[r²SCAN] Li2ThSnBr8 in P-1: r2SCAN gap without the coupling = 3.02 eV
[r²SCAN] C9H11Br2NO5 in P-1: r2SCAN gap without the coupling = 3.03 eV
[r²SCAN] K2SiSeS2 in C2/m: r2SCAN gap without the coupling = 2.76 eV
[r²SCAN] AgIn4AlSe8 in P-42m: r2SCAN gap without the coupling = 0.83 eV
[r²SCAN] BaBiAuSe3 in P2_1/m: r2SCAN gap without the coupling = 0.77 eV
[r²SCAN] C8H16N4O2 in P2_1/c: r2SCAN gap without the coupling = 5.04 eV
[r²SCAN] Rb2Ge2O3 in I2_13: r2SCAN gap without the coupling = 2.05 eV
[r²SCAN] KYGe2Br8 in P-1: r2SCAN gap without the coupling = 3.25 eV
[r²SCAN] C6H2Cl3I in P2_1/c: r2SCAN gap without the coupling = 3.49 eV
[r²SCAN] Pb5S2I6 in C2/m: r2SCAN gap without the coupling = 2.12 eV [measured: optical gap 2.0 eV (approximate value, reflection spectra)]
[r²SCAN] Ti2FePtSb2 in I-42d: r2SCAN gap without the coupling = 1.05 eV
[r²SCAN] KCu4AsS4 in P2_1: r2SCAN gap without the coupling = 1.43 eV
[r²SCAN] Na2CdGeSe4 in C2: r2SCAN gap without the coupling = 1.98 eV
[r²SCAN] Rb2CaZn2O4 in C2/m: r2SCAN gap without the coupling = 2.55 eV
[r²SCAN] CsBiO3 in R-3: r2SCAN gap without the coupling = 1.58 eV
[r²SCAN] Tl2SeI2Br4 in I4/m: r2SCAN gap without the coupling = 1.55 eV
[r²SCAN] TlNpTiO6 in P312: r2SCAN gap without the coupling = 1.06 eV
[r²SCAN] Lu3BiSn4O14 in R-3m: r2SCAN gap without the coupling = 3.58 eV
[r²SCAN] TcC3O3Cl in I-43m: r2SCAN gap without the coupling = 3.36 eV
[r²SCAN] barium monoxide in P6_3/m: r2SCAN gap without the coupling = 1.56 eV [measured: BaO (Fm-3m): band gap 4.2 eV (single crystal)]
[r²SCAN] C10H12I2N2 in P-1: r2SCAN gap without the coupling = 2.60 eV
[r²SCAN] C8H6Br4 in P-1: r2SCAN gap without the coupling = 3.13 eV
[r²SCAN] La8Ga2Ti2O19 in Pm: r2SCAN gap without the coupling = 3.05 eV
[r²SCAN] BaGeS3 in C2/m: r2SCAN gap without the coupling = 2.48 eV
[r²SCAN] Ca4SiN4 in P-1: r2SCAN gap without the coupling = 2.05 eV
[r²SCAN] K6U5V2O23 in P21/c: r2SCAN gap without the coupling = 2.13 eV
[r²SCAN] La2CuGaSe5 in Cmc2_1: r2SCAN gap without the coupling = 0.90 eV
[r²SCAN] ordered Cs1.5K0.5ZnBr4 in P-3m1: r2SCAN gap without the coupling = 4.54 eV
[r²SCAN] K6CaI8 in Fm-3m: r2SCAN gap without the coupling = 4.80 eV
[r²SCAN] C13H12Cl2O5 in P2_1: r2SCAN gap without the coupling = 3.13 eV
[r²SCAN] K3(BF4)F2 in Cmc2_1: r2SCAN gap without the coupling = 6.48 eV
[r²SCAN] KLa5V2O13 in C2/m: r2SCAN gap without the coupling = 3.28 eV